Computed values

[r²SCAN+rVV10] Ag2SnSiTe4 (Fmm2), (001) surface, ending in half a plane of Ag over 2 Te: surface energy averaged over both terminations = 0.30 J/m^2, half the trace of the mean surface stress tensor (tensile positive) = 0.0 N/m
[DFT (r2SCAN)] KSrPO4 (Pnma), (001) surface, ending in Sr over 2 O: scalar surface stress ½ Tr f (positive if tensile) = -0.2 N/m